Computed values

We ran TASK on the (110) surface of Pt3AgGa2 (space group P4/mmm) (4.0 Å film) and found that its vacuum work function is 4.36 eV.
When the Ba-Ir-Sn compound BaIr2Sn2 (space group #70) is calculated with r2SCAN, the volume is 25.4 Å³/atom.